Computed values

Zr3BN (R32, rhombohedral) by SevenNet-0 (machine-learned potential) (remark: without LO-TO splitting) => highest optical phonon frequency at Γ 688 cm^-1
AgScO (P4/nmm, tetragonal) by DFT-PBEsol => elastic constant C33 111.0 GPa, elastic constant C44 16.63 GPa, Poisson's ratio (Hill) 0.335, longitudinal wave speed c_L in a polycrystal 4.654 km/s, transverse wave speed c_T in a polycrystalline solid 2.320 km/s, θ_D^el 312.1 K
InSc2YN4 (P4mm, tetragonal), +2.25% biaxial strain parallel to (001), zero out-of-plane strain by vdW-DF2 => computed VBM–CBM gap 0.53 eV
MgYCu2 (Fm-3m) by DFT-PBEsol => volume 17.6 Å³ per atom
CuAgBi (P63mc) by PET-OMAD-S (machine-learned potential) (remark: doubtful: it relaxed to a cell whose proportions differ from the given one's by over 8%) => Hill shear modulus 4.11 GPa, VRH-averaged elastic modulus E 12.00 GPa, elastic constant C11 84.11 GPa, elastic constant C12 61.49 GPa, elastic constant C13 54.48 GPa, elastic constant C33 45.96 GPa
AgScS2 (I-42d) by PET-MAD-S 1.6 (machine-learned potential) => volume 24.2 Å³ per atom
TiCdCu2S4 (I-42m, tetragonal), ε_[100] = -1.5%, uniaxial by DFT-PBEsol (remark: doubtful) => mean electronic dielectric constant ε_∞ 11.21, long-wavelength index of refraction (isotropic average) 3.348
ZrBi2CaO6 (R3, rhombohedral), P = 4.5 GPa by DFT-r2SCAN => change in cell volume -5.189 %